Simulation summary

* two CsCl-type NiAl(110) electrodes joined by 27.6 O atoms per nm², written bottom/top, parallel close-packed rows: PBEsol (remark: the same calculation in r2SCAN missed its lab check; an idealized interface; the parted faces rebuild; a lower structure may exist) work of separation at the weakest cut 2.27 J/m²
* reaction MoOCl4(g) + 4/3 (CH3)2NNH2(g) → Mo(s) + 4/3 CH3NCH2(g) + 2/3 N2(g) + 1/2 O2(g) + 4 HCl(g): optB88-vdW//rev-vdW-DF2 (remark: this method missed its lab check, putting depositions too far uphill) electronic contribution to the reaction energy 4.13 eV, Δ_rG at 200 °C, p_i = 1 bar for every gas 0.74 eV, Δ_rG at 300 °C, p_i = 1 bar for every gas 0.14 eV, Δ_rG at 400 °C, p_i = 1 bar for every gas -0.45 eV
* gas-phase complex formed between TiCl4 and (CH3)3CNH2 before protolysis releases HCl and leaves Ti((CH3)3CNH)Cl3, S = 0: ωB97X-D3(BJ) separation of the hydrogen and chlorine atoms between which the reaction forms a bond 2.60 Å, H–Cl Mayer BO (bond made in the reaction) 0.02
* α-quartz SiO2 (space group P3221), P on Si's site, net spin 1 μB at charge 0 and 0 μB at charge -1, in a metastable form at charge -1: r2SCAN + one-dimensional multiphonon theory with HSE06 coupling (remark: one charge is never the lowest (negative U); such values missed their lab check badly, and real capture can be far faster) direct multiphonon electron capture cross-section at 300 K, charge state 0 6.6e-14 cm²
* F on O's site in amorphous In-Ga-Zn oxide (In:Ga:Zn = 1:2:1), Fermi level at the conduction band minimum, against ½F2 and ½O2: r2SCAN (remark: a learned potential made the glass; not checked against measurements) standard deviation of the formation energy over sites, charge state +1 0.26 eV
* SiClF2 on Si-terminated h-MoSi2(10-11): rev-vdW-DF2 (remark: some starts fell apart, so it may be short-lived) shortest interfacial Si–Mo bond, adsorbate Si to surface Mo 2.56 Å, max. F-Si bond length (adsorbate) 1.64 Å, intramolecular Si–Cl bond length of the adsorbed species 2.12 Å
* monoclinic HfZrO4 (space group Pc, #7), Zr monovacancy (V_Zr), net magnetization 0 μB (q = 0), 1 μB (q = -1): HISS (remark: the same atoms are lower as another defect; a lower electronic state was found; such values missed their lab check) E_rel (q = 0, from the q = -1 geometry) 3.06 eV
* H interstitial in an amorphous In-Zn mixed oxide (In:Zn = 5:1 by moles of metal), E_F = E_CBM, μ = ½E(H2): r2SCAN (remark: a learned potential made the glass; not checked against measurements) standard deviation over samples of the formation energy at the most stable site, charge +1 0.07 eV, σ(E_f) across samples (lowest-energy site, q = -1, only the hydride for q = -1) 0.13 eV
* a-InGaZnO4, 13 O atoms (those within 4 Å of the defect) at an O vacancy holding one H (charge +1; as H on metal; the missing O was bonded to 1 In and 2 Zn; nearest metals Zn at 2.0 Å, In at 2.1 Å, Zn at 2.3 Å, Ga at 2.8 Å and Ga at 3.0 Å): r2SCAN (remark: not checked against measurements; a learned potential made the glass; without the cell's charged background, about 0.2 eV higher per unit of positive charge) initial-state contribution to the mean oxygen 1s binding-energy shift from the same atoms in the absence of the defect 0.15 eV
* NiAs-type AuSn: r2SCAN+SOC (remark: not checked against measurements) (ħω_p,a)² 54.6 eV², square of the intraband plasma energy along the c axis 44.0 eV²
* the reaction 3 MoH2Cp2(g) + 2 Si2Cl6(g) → Mo3Si(s) + 3 SiCl4(g) + 6 CpH(g): RPBE//rev-vdW-DF2 (remark: this method missed its lab check, putting depositions too far uphill) electronic contribution to the reaction energy -1.83 eV, Δ_rG at 200 °C, p_i = 1 bar for every gas -4.73 eV, Δ_rG at 300 °C, p_i = 1 bar for every gas -5.37 eV, Δ_rG at 400 °C, p_i = 1 bar for every gas -5.98 eV
* reaction CCHC* → CHC* + C* on Ru(0001) precovered with 3.9 CO per nm², A = 1.02 nm²: harmonic transition-state theory on optB88-vdW//rev-vdW-DF2 (remark: the same calculation in rev-vdW-DF2 missed its lab check on clean surfaces' barriers) 200 °C forward rate constant, log10(k/s⁻¹) 3.6, 300 °C forward rate constant, log10(k/s⁻¹) 5.4, 400 °C forward rate constant, log10(k/s⁻¹) 6.6, base-10 logarithm of the per-site reverse rate constant in s⁻¹ at 300 °C and unit coverages 3.4
* bare TiSi2 (C54) (001), tetrakis(dimethylamido)hafnium adsorbed on a full inhibitor layer of butanal (bound by butanal → C4H7O* + H*; 3.8 per nm²), supercell area of 1.57 nm²: r2SCAN+rVV10 (remark: not checked against measurements; the inhibitors move aside, over an unknown barrier; the slab has a lower form) molecular adsorption energy (negative if bound) -0.99 eV
* the reaction Al(N(CH3)2)2(Me-amd)* → Al(N(CH3)2)(Me-amd)* + N(CH3)2* on Al/Sc-terminated Al3Sc(111), Me-amd: N,N'-dimethylacetamidinate: r2SCAN+rVV10//rev-vdW-DF2 (remark: this method puts whole depositions too far uphill) surface reaction energy ΔE, each adsorbate in its own cell -0.41 eV
* gas-phase dissociation HfH(vinyl)3 → HfH(vinyl)2 + C2H3: r2SCAN-D4//ωB97X-D3(BJ) (remark: not checked against measurements) energy required to break the bond at T = 0 K 3.55 eV
* a-In-Zn-O (cation ratio In:Zn = 1:5), O atom (bonded to 4 Zn; 2.97 Å from the defect) at an O vacancy (charge +2; the missing O was bonded to 3 In and 2 Zn; nearest metals In at 2.5 Å, In at 2.5 Å, Zn at 2.5 Å, In at 2.6 Å and Zn at 2.7 Å): r2SCAN (remark: such values missed their lab check; a learned potential made the glass) C_Q(¹⁷O) 4.32 MHz, electric field gradient asymmetry parameter 0.08
* hydroxylated monoclinic HfO2(-111), with 2.3 terminal OH and 2.3 bridging OH per nm², O atom (in C6H18HfN3O3; bonded to 2 O) of the adsorbed product of the step O-Hf(NMe2)3* + O3 → O-Hf(NMe2)2(NMeCH2-OOOH)* (earlier: Hf(NMe2)4 binds at O-H and loses NMe2 as HNMe2), coverage 0.76 per nm²: r2SCAN+rVV10 (remark: the product may have lower forms) shortest O–O bond length 1.40 Å, upper end of the O–O bond-length range 1.49 Å, vertical offset Δz from the highest non-H atom of the pre-adsorption surface 2.4 Å
* amorphous Al2O3 film on amorphous In3GaZn2O8, added N atom (bonded to 4 Al at 1.80 to 1.99 Å; 5.3 Å into the amorphous Al2O3 from the interface) at an O vacancy with added N (charge -1; 5.3 Å into the amorphous Al2O3 from the interface) in a stack: HSE06 ΔSCF (remark: atoms' shifts narrowly missed their lab check; one small model of the interface) E_B(N 1s) with respect to the VBM of a-In3GaZn2O8, calibrated with a single experimental peak 392.78 eV
* SiH2/Si(100)-(2×1)-H (one H bonded to each dimer atom), coverage 0.85 per nm², reacted: its Si on 2 Si, inserted into a surface bond, and in the surface 1 Si-Si bond opened: r2SCAN+rVV10 (remark: not checked against measurements; other products may be lower) reactive adsorption energy E_ads vs. gas-phase adsorbate (more negative = stronger binding) -3.25 eV
* wurtzite ZnO (space group P63mc), Si on O's site: r2SCAN Bader charge on Si for defect charge state q = +4 2.39 e, Bader charge on Si for defect charge state q = +2 2.12 e
* pristine W(110), reaction Ru(dmbd)(CO)3 → Ru(dmbd)(CO)2* + CO* (Ru(dmbd)(CO)3 = tricarbonyl(2,3-dimethylbutadiene)ruthenium), supercell area of 1.13 nm²: rev-vdW-DF2//r2SCAN+rVV10 (remark: r2SCAN+rVV10 missed its lab check on barriers) ΔE‡ (from the adsorbed state) 0.41 eV, ΔE_TS (vs. separated reactants) -4.62 eV
* freestanding (001)-oriented monoclinic ZrO2 (P21/c) thin film with a thickness of 8 cation layers, after adsorption of 2 H2O per 27 Å² on each of the two surfaces: HSE06 on r2SCAN+rVV10 geometries (remark: not checked against measurements; sensitive to the arrangement of H; the k-mesh can miss a band edge) two-surface average ionization energy (IE) 7.14 eV, electron affinity referenced to the mean vacuum level of the two surfaces 1.87 eV, calculated band gap (counting any surface states) 5.28 eV
* NbCp(CO)3 adsorbed on Si-terminated NbSi2(10-12): rev-vdW-DF2 (remark: the surface itself rearranges) longest C–C bond in the adsorbed species 1.43 Å, max. C-O bond length (adsorbate) 1.25 Å
* one Mn atom on free-standing pristine monolayer 1T-TiS2: r2SCAN+rVV10 (remark: not checked against measurements) energy barrier for passing through the monolayer from the landing site 2.37 eV